NbAl intermetallic [Cmcm, #63] by HSE06 (remark: doubtful: it includes the strain energy of another functional's geometry) → ΔHf -0.3 eV/atom